Simulation summary

Calculations on CaPb2SnTe4 in #123 with MACE-MPA-0 (machine-learned potential) yield a bulk modulus of 38 GPa.
Calculations on Sc4NiPt3Sb4 in #215 with PBEsol yield a bulk modulus of 122 GPa.
With PET-OMat-S (machine-learned potential), we obtain for Sc2AlSiGe in Imm2 a bulk modulus of 91 GPa.
With EAM (force field), we obtain for NiCu2Al in #139 (remark: doubtful: it relaxed to a cell whose proportions differ from the given one's by over 8%) a bulk modulus of 75 GPa.